First-principles data

At the transition-state theory on rev-vdW-DF2//r2SCAN+rVV10 level, the ligand transfer F* + SiHCl(CH3)2 → H* + SiFCl(CH3)2, which hands H to a top Si atom (originally bonded to 3 O and 1 F) on amorphous SiO2 with 4.1 F per nm² (1.45 nm² cell) (remark: r2SCAN+rVV10 missed its lab check on barriers; one patch of a glass that a learned potential made; the surface is metastable, as it has a lower form) shows a log10 of the gas-surface reaction rate per open site in s⁻¹ at 1 Torr and 150 °C, gas phase as the initial state of -16.5, a log10 of the gas-surface reaction rate per open site in s⁻¹ at 1 Torr and 250 °C, gas phase as the initial state of -13.3, a log10 of the gas-surface reaction rate per open site in s⁻¹ at 1 Torr and 350 °C, gas phase as the initial state of -11.0, a log10 of the kinetic constant in s⁻¹ for the adsorbed molecule passing over the barrier at 150 °C of -8.8, a log10 of the kinetic constant in s⁻¹ for the adsorbed molecule passing over the barrier at 250 °C of -4.9 and a log10 of the kinetic constant in s⁻¹ for the adsorbed molecule passing over the barrier at 350 °C of -2.2.